First-principles data

Task: estimate the DFT (PBEsol) result for Y3InSc4Te4 [I4mm].
Answer: enthalpy of formation -0.79 eV per atom

Q: What does DFT (PBEsol) give for MnLi5 [Cmmm, #65] (remark: not the ground state)?
A: The enthalpy of formation is 0.27 eV per atom.

Task: estimate the r2SCAN meta-GGA result for Ga7P2As3Sb2 [R3m, #160].
Answer: enthalpy of formation -0.36 eV per atom

Q: What does DFT-LDA give for CaY3Pt4Mg2 [C2, #5] (remark: doubtful: it includes the strain energy of another functional's geometry)?
A: The enthalpy of formation is -0.99 eV per atom.

Task: estimate the r2SCAN+SOC result for KAg2SbSe4 [I-42m] (remark: doubtful: it includes the strain energy of another functional's geometry).
Answer: enthalpy of formation -0.45 eV per atom

Task: estimate the PET-OMat-S (machine-learned potential) result for NbTi3Sb2P2 [P3m1, #156].
Answer: enthalpy of formation -0.81 eV per atom

Q: What does r2SCAN+rVV10+SOC give for ordered Ba0.5Sr0.5Sn2As2 [P2/m, #10]?
A: The enthalpy of formation is -0.65 eV per atom.

Q: What does PBEsol+SOC give for GePb2 [P3m1, #156] (remark: doubtful: it includes the strain energy of another functional's geometry)?
A: The enthalpy of formation is 0.31 eV per atom.